First-principles data

| Formula | Symmetry | System | Method | min. optical phonon freq. at Γ (imag. as negative) [cm-1] |
|---|---|---|---|---|
| KMg4SbBi2 | P4/mmm | +1.6% [001] uniaxial strain | WC | 42.67 |